Calculations on the (110) surface of MgTi2Nb (P4/mmm) (7.0 Å film) with PBEsol yield a density of states within about 0.2 eV of the Fermi energy of 1.414 states/eV per atom. Calculations on the (10-10) surface plane of Mg3Y3Au2Cu (P-62m) (6.5 Å thick film) with WC yield a density of states within about 0.2 eV of the Fermi energy of 0.904 states/eV per atom. Calculations on IrCo4Pt (P-3m1) with r²SCAN yield a density of states within about 0.2 eV of the Fermi energy of 0.921 states/eV per atom, a spin polarization near the Fermi level of -64.89 % and a largest atomic spin magnetic moment of 2.043 μB. Calculations on the (100) surface plane of MgLaRhGe2 (I-4m2) (12.5 Å thick film) with r2SCAN+SOC yield a density of states within about 0.2 eV of the Fermi energy of 0.528 states/eV per atom.